Calculated properties

bare α-quartz SiO2(0001), closed by siloxane bridges, Hf atom (in Cl3Hf; bonded to 3 Cl, and to 3 O of the surface) of the adsorbed product of the step HfCl4 → HfCl3* + Cl*, coverage 0.70 per nm² by r²SCAN ΔSCF on r²SCAN+rVV10 geometries (remark: its lab check passed, but had no case like this; its calibration, in a metal, may not carry over; the product may have lower forms; less sure for a transition metal in a compound) -> Hf 4f7/2 core-level binding energy (CLBE, from the surface's pre-adsorption vacuum level, aligned to one measured peak) 23.05 eV
hydroxylated monoclinic HfO2(-111), with 2.3 terminal OH and 2.3 bridging OH per nm², surface Hf atom (bonded to 6 O, and to O of the adsorbate; 1.6 Å below the adsorbate-free surface's top heavy atom) beside the adsorbed product of the step O-H* + O-Ga(OH)2* → (O)2Ga(OH)* + H2O (earlier: GaMe3 binds at O-H and loses Me as CH4, then H2O replaces the grafted group's Me with OH, releasing CH4 (twice)), coverage 0.76 per nm² by r²SCAN ΔSCF on r²SCAN+rVV10 geometries (remark: its lab check passed, but had no case like this; its calibration, in a metal, may not carry over; the product may have lower forms; less sure for a transition metal in a compound) -> Hf 4f7/2 core-level binding energy (CLBE, from the surface's pre-adsorption vacuum level, aligned to one measured peak) 21.61 eV